Formula; Symmetry; Case; Functional; Remark; ³⁵Cl isotropic HFCC [MHz]; Anisotropic HFCC b for ³⁵Cl (A∥ = a_iso + 2b) [MHz]
α-alumina; -; (Cl_O–Mg_Al) defect complex, charge +1, spin 1/2, about C1 symmetry, nucleus: Cl with 3 Al at 2.13 to 2.26 Å and 1 Mg at 2.32 Å, part of the defect, 2.75 Å from the atom with the most spin; PBEsol on HSE06 geometries; "this charge is never the stable one; the isotropic part lacks core polarization; in a test radical the isotropic part was over 25% off the all-electron value"; -0.46; 2.21
4H-silicon carbide; -; (Cl_C–P_C) defect complex, 4H polytype, charge -1, spin 1/2, on the hexagonal site of C and the quasi-cubic site of C, about C1 symmetry, nucleus: Cl with 2 Si at 2.13 to 2.38 Å, part of the defect, 2.38 Å from the atom with the most spin; hybrid DFT (HSE06); "probably depends on the cell's size; the isotropic part lacks core polarization; in a test radical the isotropic part was over 25% off the all-electron value"; 33.9; 2.75
diamond cubic silicon; #227; Cl_Si, charge 0, spin 1/2, about C1 symmetry, nucleus: Cl with 1 Si at 2.15 Å, part of the defect, 3.02 Å from the atom with the most spin; hybrid DFT (HSE06); "may be spin-contaminated; the isotropic part lacks core polarization; in a test radical the isotropic part was over 25% off the all-electron value"; 18.6; 6.17